When gaseous SnMe3(NHMe) (name: trimethyl(methylamido)tin) is calculated with ωB97X-D3(BJ), the Hirshfeld charge on the Sn atom is 0.56 e, the Hirshfeld charge on each methyl ligand is -0.11 e and the Hirshfeld charge on the methylamido ligand is -0.20 e. We ran HISS on substitutional Sn on the Ga site plus added F near the a-SiO2/a-InGaZnO4 heterointerface (interface model 2) (2.5 angstroms inside the InGaZnO4 (amorphous) from interface 1) (remark: one site in one model; includes a wider rearrangement of the stack; its depth differs with its charge; not checked against measurements) and found that its binding energy (positive if bound) relative to a free F atom (Fermi level at the VBM of amorphous InGaZnO4) is 2.61 eV. We ran ωB97M-V//ωB97X-D3(BJ) on an intermediate of the gas-phase ligand exchange InCp + AlH3 → InH + AlH2Cp (singlet, with both the old and the new bonds) (remark: not checked against measurements) and found that its enthalpy at 298 K relative to the separated reactants is -45.7 kJ/mol. We ran ωB97X-D3(BJ) on the gas-phase insertion WH2Cp2 + SiCl2 → WH(SiHCl2)Cp2 and found that its Hirshfeld charge on the W in the product is 0.15 e and its Hirshfeld charge on the Si in the product is 0.17 e. We ran r²SCAN+rVV10 on InMe3 adsorbed on hydroxylated rutile SnO2(110), with 4.7 terminal OH and 4.7 bridging OH per nm² (molecularly adsorbed at 0.78 per nm²) (remark: at best metastable, as a reacted form is lower in r2SCAN+rVV10) and found that its deformation energy of the surface is 0.15 eV, its deformation energy of the adsorbate is 0.08 eV, its interaction energy of the deformed adsorbate and surface is -1.12 eV and its nonlocal dispersion term of the adsorption energy is -0.35 eV. When a Ta_i center in hexagonal GeO2 (under the most favourable growth conditions for the dopant, Δμ_Ta = -4.21 eV relative to the elemental phase) is calculated with r²SCAN with HSE06 band edges (remark: a lower state may be missing; an unsure finite-size correction; the guest may have taken a host atom's site; not checked against measurements), the formation energy with Fermi level at valence band top (charge +4) is -7.31 eV, the formation energy with Fermi level at valence band top (charge +3) is -6.23 eV and the formation energy with Fermi level in mid gap is 2.00 eV. We ran ωB97M(2)//PBE0-D3(BJ) on the gas-phase reaction Ir(allyl)(C2H4)2 + NH3 → Ir(NH2)(C2H4)2 + propene (remark: not checked against measurements; the saddle lies below the separated products; the barrier from the reactants' complex may be much higher) and found that its activation enthalpy at 298 K (one step, from separated reactants) is 112.3 kJ/mol. When a free-standing 1.06 nm thick (10-10) film of Co (P63/mmc) (10 atomic layers, both faces Co-terminated and cut 0.71 Å above the next layer) is calculated with r²SCAN on rescaled PBEsol geometries (remark: this method missed its lab check on elements' work functions), the work function is 4.74 eV. We ran PBE0-D3(BJ) on the gas-phase reaction AlH2(NHMe) → AlH + MeNH2 and found that its magnitude of the transition state's imaginary frequency is 1429 cm-1, its Al-H distance in the transition state (breaking bond) is 1.703 Å, its Al-N distance in the transition state (breaking bond) is 1.896 Å and its N-H distance in the transition state (forming bond) is 1.465 Å. We ran r²SCAN+rVV10 on a tetragonal PbTiO3(001) film (space group P4mm) between two short-circuited RuO2-terminated SrRuO3(001) electrodes (17 cation planes thick, ending in PbO, at -3% biaxial strain, cubic perovskite SrRuO3 strained to fit the film, abrupt single-domain model, at the interface that the polarization points toward) (remark: not checked against measurements) and found that its areal density of contacts from the film's Pb to the electrode's Ru is 28.3 per nm², its shortest length of contacts from the film's Pb to the electrode's Ru is 3.25 Å, its mean length of contacts from the film's Pb to the electrode's Ru is 3.25 Å, its areal density of contacts from the film's Pb to the electrode's Sr is 7.1 per nm², its shortest length of contacts from the film's Pb to the electrode's Sr is 4.00 Å and its mean length of contacts from the film's Pb to the electrode's Sr is 4.00 Å. We ran rev-vdW-DF2//r²SCAN+rVV10 on the reaction N-Hf(NMe2)3* + NH3 + NH3 → N-Hf(NH2)(NMe2)2* + HNMe2 + NH3 (co-reactant's ligand exchange; following N-H* + Hf(NMe2)4 → N-Hf(NMe2)3* + HNMe2; the grafted Hf is bonded to one NH and one NH2 of the surface) on β-Si3N4(0001) substrate with reactive-site densities of 6.0 NH2/nm² and 6.0 NH/nm² (in-plane supercell area 1.50 nm²) (remark: r2SCAN+rVV10 missed its lab check on barriers) and found that its activation barrier (from the adsorbed state) is 1.08 eV, its transition-state energy (relative to the separated reactants) is 0.08 eV, its reverse barrier (from the adsorbed products) is 0.48 eV and its overall barrier (largest rise from any state to a later one, desorption included) is 1.11 eV. We ran HSE06 on a nearest-neighbor Sn_Zn–V_Zn pair in ZnO (charge +1, spin 1/2, about C1 symmetry, nucleus: Zn with 4 O at 1.97 to 1.98 Å, 3.55 Å from the atom with the most spin) and found that its quadrupole coupling eQVzz/h of ⁶⁷Zn is -1.81 MHz, its field-gradient asymmetry η is 0.73, its net spin on the atom (in its Voronoi cell) is -0.001 electrons, its net p spin on the atom (in its PAW sphere) is -0.001 electrons and its net d spin on the atom (in its PAW sphere) is 0.001 electrons. When the reaction C4H12NOSi* + H* → C4H13NOSi at a full inhibitor layer of bis(dimethylamino)dimethylsilane (bound by SiMe2(NMe2)2 + H* → SiC4H12N* + C2H7N; 1.8 per nm²) on amorphous Al2O3 with 7.2 OH/nm² (in-plane cell area 1.11 nm²) is calculated with optB88-vdW//r²SCAN+rVV10 (remark: r2SCAN+rVV10 missed its lab check on layers' densities and losses; one patch of a glass that a learned potential made; the slab has a lower form), the activation barrier is 0.40 eV, the reaction energy (to the adsorbed products) is 0.30 eV, the reaction energy (to the separated products) is 1.81 eV and the desorption energy of the gaseous product is 1.51 eV. We ran harmonic transition-state theory on optB88-vdW//rev-vdW-DF2 on the CCHCHCO* fragmentation step giving CHCHC* + CO* on an Rh(211) slab (remark: the same calculation in rev-vdW-DF2 missed its lab check on barriers) and found that its log10 of the forward rate constant in s⁻¹ (200 °C) is 11.4, its log10 of the forward rate constant in s⁻¹ (300 °C) is 11.8, its log10 of the forward rate constant in s⁻¹ (400 °C) is 12.2 and its log10 of the backward rate constant in s⁻¹ (300 °C, per site at unit coverages) is 1.4. When ZnEt2 adsorbed on Si0.5Ge0.5(100), with OH on each dimer's Si and H on its Ge, on alternate sides of the row (molecularly adsorbed at 0.82 per nm²) is calculated with r²SCAN+rVV10 (remark: one random arrangement of the alloy; at best metastable, as a reacted form is lower in r2SCAN+rVV10), the shortest bond from adsorbate Zn to surface O is 2.44 Å and the largest change in Zn-C bond length on adsorption is 0.018 Å. We ran RPBE on rescaled r²SCAN geometries on H migration by the interstitial mechanism in Mo3Si (Pm-3n) (remark: not checked against measurements) and found that its migration barrier for diffusion in three dimensions (without zero-point energy) is 0.33 eV and its migration barrier for diffusion in three dimensions (with zero-point energy from r2SCAN) is 0.26 eV. When an O atom (bonded to 1 In, 1 Ga and 1 Zn; 3.72 Å from the defect) at an O vacancy holding two H (charge 0; as two H on metals; the missing O was bonded to 2 In, 1 Ga and 1 Zn; nearest metals Ga at 2.1 Å, In at 2.2 Å, Zn at 2.3 Å, In at 2.5 Å and Zn at 3.2 Å) in non-crystalline InGaZnO4 is calculated with HSE06 on r²SCAN geometries (remark: such values missed their lab check; a learned potential made the glass), the quadrupole coupling C_Q of ¹⁷O is 5.42 MHz. When a Pca2_1 HfO2 (100) slab in vacuum (6 cation layers) (polar along c, peroxide formed by adding 2 O to each face of the 25 Å² cell) is calculated with r²SCAN+rVV10 (remark: not checked against measurements), the mean bond length in cation layer 1 (counted from the surface, mean of both faces) is 2.093 Å, the mean bond length in cation layer 2 (counted from the surface, mean of both faces) is 2.119 Å and the mean bond length in cation layer 3 (counted from the surface, mean of both faces) is 2.124 Å. When Sr adatom on free-standing graphene with a hexavacancy (one six-membered ring missing) whose 6 rim atoms are replaced by O is calculated with r²SCAN+rVV10 (remark: this method missed its lab check), the binding energy (at its deepest site, against the free atom, positive if bound) is 2.55 eV, the energy relative to bulk Sr (at its deepest site) is -0.57 eV and the energy relative to an adatom on the pristine sheet (at its deepest site) is -1.29 eV. When wurtzite-type Al0.67Sc0.33N with yttrium substituted on 8.33% of the cation sites (σ = 0, Al28Sc16Y4N48 SQS (one configuration), homogeneous P reversal, wurtzite → h-BN-like → inverted wurtzite) is calculated with r²SCAN, the spontaneous polarization (half the charge switched along c) is 102.3 μC/cm². We ran PBEsol on r²SCAN+rVV10 geometries on a Pca2_1 ZrO2 (011) slab in vacuum (8 cation layers) (polar axis along c, NH substituted for O, 1 per face per 38 Å² cell, face polarity as cut) (remark: not checked against measurements; the film left that phase as it relaxed, and what it became depends on the search; sensitive to the arrangement of H) and found that its vacuum level at the polarization's positive face minus that at its negative face is 0.00 eV. When the gas-phase ligand exchange Mo(N(CH3)2)4 + BH3 → MoH(N(CH3)2)3 + BH2N(CH3)2 is calculated with ωB97X-D3(BJ), the reaction entropy at 298 K and 1 bar is 52.8 J/(mol K) and the zero-point contribution to the reaction enthalpy is 5.4 kJ/mol. When h-BN-like Al0.75Sc0.25N with 16.7% Ga substitution on the cation sublattice, layers constrained to be planar (wz (0001) in-plane lattice, ε_∥ = +3%, 1 SQS, Al28Sc12Ga8N48) is calculated with r²SCAN+rVV10, the effective coordination number of N is 4.1 and the mean bond length of N is 1.960 Å. When a surface N atom (bonded to 3 Ga, and to Hf of the adsorbate; 0.2 Å above the adsorbate-free surface's top heavy atom) beside the adsorbed product of the step Hf(NMe2)4 → Hf(NMe2)3* + NMe2* on GaN(10-10) (clean surface) (coverage 1.01 × 10¹⁴ cm⁻²) is calculated with r²SCAN ΔSCF on r²SCAN+rVV10 geometries (remark: its lab check passed, but had no case like this; the product may have lower forms), the core-level N 1s binding energy (from the vacuum level of the adsorbate-free surface, calibrated to one measured line) is 401.98 eV, the core-level N 1s binding-energy shift (relative to the substrate's own line) is 0.19 eV, the initial-state part of the N 1s shift (relative to the substrate's own line) is 0.37 eV and the final-state (screening) part of the N 1s shift (relative to the substrate's own line) is -0.18 eV. We ran LAK on r²SCAN geometries on an O atom (bonded to 1 In and 2 Ga; 2.60 Å from the defect) at interstitial H (charge +1; as a hydroxyl; nearest metals Ga at 2.4 Å, Ga at 2.5 Å, In at 2.6 Å, In at 2.9 Å and In at 3.1 Å) in amorphous indium-gallium oxide (1:2 In:Ga) (remark: such values missed their lab check; a learned potential made the glass) and found that its quadrupole coupling C_Q of ¹⁷O is 5.69 MHz. We ran PBEsol on the band of the O-H stretch of OH bonded to Si (2 modes per cell) at the reacting site before the step O-H* + Hf(NEtMe)4 → O-Hf(NEtMe)3* + HNEtMe on amorphous SiO2 with 4.1 OH/nm² (1.5 nm² per periodic cell) (remark: one small patch, and a learned potential made the glass) and found that its mean length of the stretching bonds is 0.970 Å. When the reaction O-H* + Ru(EtCp)(NC4H4) → O-Ru(EtCp)* + pyrrole (Ru(EtCp)(NC4H4) = (ethylcyclopentadienyl)(pyrrolyl)ruthenium) on Cu2O(100) with 5.6 bridging OH/nm² (model of native copper oxide) (in-plane cell area 1.43 nm²) is calculated with r²SCAN+rVV10, the length of the new Ru-O bond in the product is 1.97 Å. We ran harmonic transition-state theory on rev-vdW-DF2 on the elementary step MoO2I2* + Zn* → MoO2I* + ZnI* on Mo(110) (remark: this method missed its lab check on barriers; a bond is so stretched that an adsorbate may be little more than its pieces; the barrier may be too low, as DFT didn't follow the whole path) and found that its log10 of the backward rate constant in s⁻¹ (300 °C, per site at unit coverages) is 1.6. We ran r²SCAN-D4//ωB97X-D3(BJ) on the gas-phase dissociative electron attachment e⁻ + Me2CO → CH3C(O)CH2 + H⁻ (parent molecule: acetone) (remark: not checked against measurements) and found that its thermochemical threshold energy at 0 K is 3.19 eV. We ran scalar-relativistic r²SCAN on an isolated pair of neutral Be and Hg atoms (lowest electronic state found, spin-unrestricted) and found that its net number of unpaired spins (1 Å apart) is 2, its net number of unpaired spins (1.1 Å apart) is 2, its net number of unpaired spins (1.2 Å apart) is 2, its net number of unpaired spins (1.3 Å apart) is 2, its net number of unpaired spins (1.4 Å apart) is 2 and its net number of unpaired spins (1.5 Å apart) is 2. When the solution reaction H2O + SiF3(OS(O)2(OH)) → H2SO4 + SiF3(OH) (solvent: water) (1 mol dm⁻³ in pure water, undissociated forms, no explicit solvent) is calculated with ωB97M-V/C-PCM//B3LYP-D4 (remark: checked against only a few measurements), the Gibbs energy of reaction at 25 °C is -48.1 kJ/mol. We ran PBE0-D3(BJ) on gaseous V(NtBu)Et3 and found that its dipole moment is 0.25 D, its HOMO energy is -6.83 eV, its computed HOMO-LUMO gap is 5.72 eV, its zero-point energy is 833.7 kJ/mol, its standard entropy at 298 K is 589 J/(mol K) and its harmonic wavenumber of the strongest infrared band is 1346 cm-1.